Calculations on the neutral point defect Vac_{O} (site 1 of 2) in AlInGa2O6 (R3) (relative to the pure elements, supercell of 40 atoms) with r2SCAN+D3(BJ)-ATM yield a ΔEf of 4.6 eV.

With revPBE, we obtain for the (010) surface of ScAlN2 (C2/m) (7.6 Å film) (remark: doubtful: it includes the strain energy of another functional's geometry) an E_surf of 2.7 J/m².

Calculations on a 2D form of TaMoS4 with DFT (PBE) yield an E_vac − EF of 5.9 eV.

With DFT (PBEsol), we obtain for the Ti4NbRu5(101) surface (P4/m) (film thickness 11.2 Å) an E_vac − EF of 3.8 eV.

Calculations on BaMnGe (P4/nmm) with DFT (LDA) (remark: doubtful: this method may have relaxed the cell to another structure than the given one) yield a ΔEf of -0.2 eV atom⁻¹.

Calculations on the NbWO4(100) surface (P-421m) (film thickness 7.4 Å) with DFT (PBEsol) yield an electronic DOS in a window of about ±0.2 eV centered on the Fermi energy of 0.157 states/eV per atom.

With hybrid DFT (HSE06), we obtain for the (010) surface of Sb4S3Te3 (Cm) (8.2 Å film) a VBM depth below vacuum of 5.4 eV.

Calculations on the (110) surface of Sr (Im-3m) (6.6 Å film) with DFT (LDA) yield an E_vac − EF of 1.3 eV. Experimentally, Sr (fcc, Fm-3m) has a work function of 2.59 eV.